Relaxed structures from a DFT study of Pt on Si's site next to interstitial C in Si (Fd-3m)

They can include metastable forms and reference structures, such as a clean host or a free molecule. Learned potentials proposed many of the starting structures, and made any amorphous part.

A periodic cell (CPtSi215), relaxed in HSE06:
217
Lattice="16.3327 0 0 0 0 16.3327 0 -16.3327 0" pbc="T T T"
Si 0.675 -15.65 0.668
Si 6.129 -15.653 0.681
Si 11.538 -15.65 0.663
Si 3.402 -12.926 0.681
Si 8.848 -12.928 0.687
Si 14.282 -12.916 0.671
Si 0.676 -10.192 0.698
Si 6.127 -10.207 0.687
Si 11.57 -10.204 0.677
Si 3.405 -7.517 0.663
Si 8.851 -7.485 0.677
Si 14.291 -7.482 0.689
Si 0.673 -4.776 0.664
Si 6.139 -4.773 0.671
Si 11.573 -4.764 0.689
Si 3.405 -2.047 0.668
Si 8.863 -2.047 0.698
Si 14.279 -2.049 0.664
Si 4.765 -14.29 2.036
Si 15.643 -14.286 2.02
Si 2.036 -11.567 2.041
Si 7.484 -11.571 2.048
Si 12.925 -11.565 2.044
Si 10.208 -8.847 2.041
Si 2.03 -6.171 1.994
Si 7.49 -6.13 2.044
Si 4.769 -3.412 2.02
Si 15.641 -3.414 2.021
Si 2.036 -0.686 2.019
Si 7.488 -0.687 2.041
Si 12.884 -0.692 1.994
Si 10.199 -14.293 2.051
Si 4.762 -8.856 2.051
Si 15.648 -8.827 2.07
Si 12.935 -6.12 2.054
Si 10.228 -3.407 2.07
Si 14.216 -15.648 3.312
Si 3.407 -4.839 3.312
Si 3.397 -15.658 3.377
Si 8.838 -15.657 3.412
Si 0.672 -12.932 3.393
Si 6.12 -12.935 3.409
Si 11.562 -12.926 3.407
Si 3.398 -10.217 3.412
Si 8.846 -10.209 3.404
Si 14.288 -10.208 3.41
Si 0.681 -7.457 3.436
Si 6.129 -7.493 3.407
Si 11.569 -7.486 3.404
Si 8.847 -4.767 3.41
Si 14.297 -4.758 3.419
Si 0.671 -2.052 3.364
Si 6.123 -2.05 3.393
Si 11.599 -2.042 3.436
Si 2.038 -3.505 4.636
Si 15.55 -0.684 4.636
Si 2.033 -14.306 4.736
Si 4.749 -0.689 4.736
Si 7.465 -14.306 4.778
Si 12.93 -14.295 4.751
Si 4.749 -11.59 4.778
Si 10.199 -11.571 4.769
Si 15.651 -11.575 4.765
Si 7.484 -8.856 4.769
Si 2.037 -8.847 4.769
Si 12.929 -8.844 4.768
Si 4.76 -6.125 4.751
Si 10.211 -6.126 4.768
Si 15.658 -6.072 4.827
Si 7.48 -3.404 4.765
Si 12.984 -3.397 4.827
Si 10.208 -0.685 4.769
Si 0.554 -15.664 5.954
Si 3.391 -2.169 5.954
Si 6.089 -15.671 6.135
Si 11.58 -15.66 6.116
Si 3.384 -12.966 6.135
Si 8.837 -12.94 6.129
Si 14.302 -12.948 6.127
Si 0.679 -10.213 6.127
Si 6.115 -10.218 6.129
Si 11.568 -10.209 6.125
Si 3.395 -7.475 6.115
Si 8.846 -7.487 6.125
Si 14.29 -7.476 6.128
Si 6.107 -4.754 6.127
Si 11.579 -4.765 6.128
Si 8.842 -2.044 6.127
Si 0.67 -4.653 6.193
Si 14.402 -2.052 6.193
Si 1.57 -1.153 6.977
Si 4.694 -14.361 7.519
Si 10.214 -14.298 7.487
Si 15.676 -14.321 7.475
Si 2.04 -11.578 7.485
Si 7.468 -11.587 7.498
Si 12.935 -11.575 7.478
Si 4.757 -8.841 7.487
Si 10.222 -8.833 7.487
Si 15.653 -8.843 7.482
Si 2.03 -6.101 7.488
Si 7.48 -6.12 7.478
Si 12.99 -6.065 7.497
Si 4.734 -3.379 7.475
Si 10.212 -3.402 7.482
Si 7.477 -0.683 7.485
Si 12.954 -0.692 7.488
Pt 16.046 -3.009 7.657
C 2.178 -0.544 8.575
Si 14.465 -4.59 8.658
Si 8.843 -15.653 8.843
Si 14.278 -15.632 8.837
Si 0.697 -12.95 8.849
Si 6.089 -12.966 8.849
Si 11.567 -12.924 8.845
Si 3.402 -10.212 8.843
Si 8.848 -10.207 8.842
Si 14.294 -10.21 8.841
Si 0.682 -7.477 8.841
Si 6.131 -7.488 8.845
Si 11.601 -7.454 8.836
Si 3.423 -4.777 8.837
Si 8.846 -4.761 8.841
Si 6.105 -2.025 8.849
Si 11.578 -2.041 8.84
Si 3.395 -15.66 9.042
Si 1.031 -1.691 9.24
Si 15.648 -6.068 10.139
Si 12.987 -3.407 10.139
Si 7.488 -14.292 10.213
Si 12.926 -14.278 10.211
Si 4.763 -11.567 10.213
Si 10.21 -11.561 10.206
Si 15.656 -11.579 10.194
Si 2.043 -8.845 10.199
Si 7.494 -8.845 10.206
Si 12.934 -8.839 10.196
Si 4.777 -6.129 10.211
Si 10.216 -6.121 10.196
Si 7.476 -3.399 10.194
Si 10.21 -0.68 10.199
Si 2.057 -14.223 10.292
Si 2.097 -3.503 10.286
Si 4.832 -0.666 10.292
Si 15.552 -0.626 10.286
Si 14.296 -7.452 11.522
Si 11.603 -4.759 11.522
Si 11.567 -15.651 11.564
Si 0.682 -15.617 11.607
Si 6.177 -15.642 11.629
Si 3.413 -12.878 11.629
Si 8.849 -12.924 11.565
Si 14.293 -12.922 11.571
Si 0.68 -10.207 11.557
Si 6.131 -10.206 11.565
Si 11.573 -10.197 11.563
Si 3.404 -7.488 11.564
Si 8.858 -7.482 11.563
Si 0.659 -4.798 11.593
Si 6.133 -4.762 11.571
Si 14.257 -2.063 11.593
Si 3.438 -2.041 11.607
Si 8.848 -2.042 11.557
Si 4.776 -14.279 12.948
Si 10.209 -14.288 12.927
Si 7.488 -11.567 12.931
Si 12.931 -11.558 12.927
Si 4.767 -8.846 12.927
Si 10.212 -8.843 12.93
Si 15.651 -8.826 12.896
Si 2.044 -6.143 12.94
Si 7.497 -6.124 12.927
Si 12.933 -6.122 12.907
Si 10.229 -3.404 12.896
Si 15.65 -3.405 12.938
Si 2.042 -0.681 12.939
Si 12.912 -0.678 12.94
Si 15.638 -14.271 12.96
Si 2.037 -11.536 12.958
Si 4.784 -3.417 12.96
Si 7.519 -0.685 12.958
Si 14.279 -15.65 14.298
Si 3.408 -15.647 14.293
Si 8.859 -15.648 14.302
Si 0.68 -12.908 14.308
Si 6.133 -12.922 14.305
Si 11.569 -12.923 14.285
Si 3.407 -10.196 14.302
Si 8.849 -10.206 14.29
Si 14.293 -10.185 14.275
Si 0.678 -7.499 14.289
Si 6.132 -7.486 14.285
Si 11.576 -7.479 14.284
Si 3.405 -4.776 14.298
Si 8.87 -4.762 14.275
Si 14.284 -4.771 14.284
Si 0.679 -2.043 14.293
Si 6.147 -2.043 14.308
Si 11.556 -2.045 14.289
Si 15.645 -6.134 15.641
Si 2.04 -3.41 15.648
Si 12.921 -3.41 15.641
Si 15.645 -0.682 15.648
Si 2.042 -14.286 15.651
Si 7.492 -14.289 15.658
Si 12.918 -14.287 15.654
Si 4.766 -11.563 15.658
Si 10.208 -11.568 15.653
Si 15.644 -11.541 15.656
Si 2.037 -8.857 15.65
Si 7.487 -8.847 15.653
Si 12.933 -8.839 15.651
Si 4.768 -6.137 15.654
Si 10.216 -6.122 15.651
Si 7.514 -3.411 15.656
Si 4.77 -0.68 15.651
Si 10.198 -0.685 15.65
